TaNbN in P3m1, neutral H at an interstitial site (Hᵢ), 27 atoms per supercell by PBEsol → density of electronic states g(E) within roughly 0.4 eV on either side of the Fermi level 0.401 states/eV per atom
Ag₃Sb in Pmmn, ε_biaxial = +1%, strain plane (010) by PBEsol → density of electronic states g(E) within roughly 0.4 eV on either side of the Fermi level 0.268 states/eV per atom
CoPdNi2 in C2/m, (010) surface, 6.5 Å film by PBE → surface formation energy 1.95 J m⁻²
Hf₂MoSiC₄ in P3m1, Sb-on-Hf substitution (Sb(Hf)) (site 1 of 2), 1 of 8 replaced by r2SCAN (remark: doubtful: it includes the strain energy of another functional's geometry) → substitution energy E_sub 4.12 eV